First-principles data

Calculations on a film, in (100) orientation, of ZrAu2Al2 (~8 Å thick, outermost Al replaced by In) with PBEsol (remark: doubtful: the cells may differ in a second way, such as a distortion that only some of them made, so their differences needn't come from the stated change) yield a vacuum work function of 4.29 eV.
Calculations on the (100) surface of YCoSi in P4/nmm (3.9 Å film) with r2SCAN+rVV10 yield a vacuum work function of 3.36 eV.
Calculations on the (100) surface of Zr2Pt2Ga in C2/c (17.7 Å film) with r2SCAN yield a vacuum work function of 3.86 eV.
Calculations on the (001) surface of CoPd2 in I4/mmm (16.6 Å film) with PBEsol yield a vacuum work function of 4.97 eV.
Calculations on the (101) IrRh4Al5 surface in P4/mmm, tetragonal (11.7 Å thin film) with HSE06 yield a vacuum work function of 3.53 eV.
Calculations on the (100) surface of LaAg2Al2 in I4/mmm (9.0 Å film) with r2SCAN+D4 yield a vacuum work function of 3.77 eV.
With r2SCAN, we obtain for the (11-20) surface of LaAg2Sn in P63/mmc (11.9 Å film) a vacuum work function of 3.71 eV.
With HSE06, we obtain for the (010) Sc3RhCo2Ge3 surface in Amm2, orthorhombic (16.6 Å thin film) a vacuum work function of 3.44 eV.
With mBEEF, we obtain for the (110) surface of Y3Cu2 in Cmmm (4.2 Å film) a vacuum work function of 3.07 eV.
Calculations on the (001) YGeBi surface in Cmcm, orthorhombic (6.2 Å thin film) with HSE06 (remark: doubtful) yield a vacuum work function of 4.16 eV.
Calculations on the (100) surface of NbPd2 in I4/mmm (6.7 Å film) with r2SCAN yield a vacuum work function of 4.36 eV.
With MS0, we obtain for the (001) SrCa4Ag2 surface in P21/m, monoclinic (8.2 Å thin film) a vacuum work function of 2.60 eV.
With LDA, we obtain for the (10-11) YNi6Ge6 surface in P6/mmm, hexagonal (11.5 Å thin film) a vacuum work function of 4.76 eV.
Calculations on the (11-20) surface of Nb4AuSiC2 in P-6m2 (6.3 Å film) with PBEsol yield a vacuum work function of 3.79 eV.
Calculations on the (100) Rh2Pt surface in I4/mmm, tetragonal (8.1 Å thin film) with HSE06 yield a vacuum work function of 4.78 eV.
With HSE06, we obtain for the (110) Co3Pt2Ni4 surface in C2/m, monoclinic (9.7 Å thin film) a vacuum work function of 4.38 eV.